First-principles data

Ru(0001) in No. 166, thickness t = 10.7 Å by OFR2 => surface energy 2.75 J/m²
AlNbCN(112̄0) in No. 156, thickness t = 9.7 Å by PBEsol => surface energy 1.67 J/m²